Computed values

Formula  Space group  Case  Theory  Remark  Result  experiment
KTlBa2Br6  R3  -  r2SCAN  -  volume 42.9 Å³/atom  -
dehydroxylated pyrophyllite (Al2Si4O11)  P-1  +2.25% biaxial strain in the (001) plane, other dimensions held  GW (G0W0@PBEsol)  -  calculated band gap 7.07 eV  -
HfZrTi2N4  Pmm2  -  OFR2  -  density of states within about 0.2 eV of the Fermi level 0.288 states/eV per atom  -
Ga2NP  R3m  -  PBEsol  -  volume 15.5 Å³/atom  -
CaBi2SO3  Cm  -  LDA  -  formation energy -1.54 eV/atom  -
CsMg4PAs2  P4/mmm  +2% biaxial strain in the (100) plane, other dimensions held  r2SCAN  -  static dielectric constant 13.6  -
Fr2NbSeCl5  I4mm  -3% uniaxial strain along [001]  PBEsol  -  energy relative to the unstrained cell 0.923 meV/atom; uniaxial stress, positive in tension -0.341 GPa  -
SrAg2Se2  I4/mmm  -  BLYP  -  mean electron effective mass 0.08 m_e  -
Sn7Ge4Si  P3m1  -  HSE12s  -  calculated band gap 0.00 eV  -
SnSi3Ge6  Cm  at 8 GPa  PET-OMat-S (machine-learned potential)  -  lowest optical phonon at the zone centre (negative if imaginary) 51.99 cm⁻¹  -
Al2In2PAsSb2  Cm  -1.5% uniaxial strain along [100]  r2SCAN  without LO-TO splitting  highest zone-center phonon frequency 360 cm-1  -
Ni6GeAs  P4/mmm  on the lattice of Ni6SnAs  r2SCAN  -  density of states within about 0.2 eV of the Fermi level 0.695 states/eV per atom  -
Rb2LuInI6  Fm-3m  -  r2SCAN+D4  -  volume 48.1 Å³/atom  -
Li2AuCl  Fm-3m  -  HSE06  -  density 5.532 g/cm³; mean distance to the nearest neighbour 2.885 Å; lattice constant a 6.662 Å; mean distance from the Li site to its 8 nearest neighbours 2.885 Å  -
Au4Cu2Ga  I4/mmm  -  HSE06  doubtful: it includes the strain energy of another functional's geometry  formation energy -0.08 eV/atom  -
Ba2PI  R-3m  -  PBEsol  -  density 4.595 g/cm³; mean distance to the nearest neighbour 3.292 Å; lattice constant a 4.688 Å; lattice constant c 24.63 Å; mean distance from the I site to its 6 nearest neighbours 3.651 Å  density 4.48 g/cm³ (anti-α-NaFeO2 type), a = 4.68, c = 24.69 Å (anti-α-NaFeO2 type)
BaYPt2  Amm2  -  PBEsol  -  volume 25.0 Å³/atom  -
In2Ga4P3Sb3  P3m1  on the lattice of In2Ga4As3Sb3  r2SCAN  -  lowest optical phonon at the zone centre (negative if imaginary) 32.00 cm⁻¹  -
KIO3  Pmn2_1  -  mBEEF  -  formation energy -1.18 eV/atom  KIO3 (P1): formation enthalpy -508.2 kJ/mol (298 K)
γ-GaSe  R3m  -1% uniaxial strain along [1-100]  HSE06+D3  -  lowest optical phonon at the zone centre (negative if imaginary) 57.85 cm⁻¹  -
NaRb2TlF6  R-3  -2.25% biaxial strain in the (0001) plane  r2SCAN  -  energy relative to the unstrained cell 3.519 meV/atom; mean in-plane stress, positive in tension -1.515 GPa  -
Sr2Ir  Fm-3m  -  PET-OMat-S (machine-learned potential)  -  volume 32.0 Å³/atom  -
ZnSc4C2S  P-6m2  -  HSE06  -  density of states within about 0.2 eV of the Fermi level 0.483 states/eV per atom  -
CdZn5S4Te2  Cm  -  r2SCAN  -  mean electron effective mass 0.17 m_e  -
BeZn3Se3Te  R3m  -  HSE06  -  calculated band gap 1.76 eV  -
In4GaAsP4  Imm2  -  PBEsol  -  bulk modulus 67 GPa  -
SnGe2SiO8  P-4  -  r2SCAN  -  lowest optical phonon at the zone centre (negative if imaginary) 32.01 cm⁻¹; mean electronic relative permittivity 2.567; long-wavelength refractive index (mean over directions) 1.602; birefringence (extraordinary less ordinary index) 0.034  -
BaSrTa2N2S4  I4mm  -  PBEsol  -  lowest optical phonon at the zone centre (negative if imaginary) -81.76 cm⁻¹  -
La2AlSi2  Immm  -  PET-MAD-S 1.6 (machine-learned potential)  -  lowest optical phonon at the zone centre (negative if imaginary) 96.52 cm⁻¹  -
ScNbO4  I4_1/a  -  HSE06  -  volume 10.9 Å³/atom  -
MgAs2O4  C2/m  -  r2SCAN  -  mean electronic relative permittivity 3.349; long-wavelength refractive index (mean over directions) 1.830  -
CuZnScSe3  Cm  -  r2SCAN  doubtful  mean electron effective mass 0.89 m_e  -